Calculated properties

When the C_B–H_i center in zinc-blende boron nitride (charge -2, C1 but nearly Cs symmetry, local vibrational mode: the 2nd highest of 3, a bend or wag of H across its bond to C) is calculated with DFT-r2SCAN, the harmonic wavenumber is 1637 cm-1.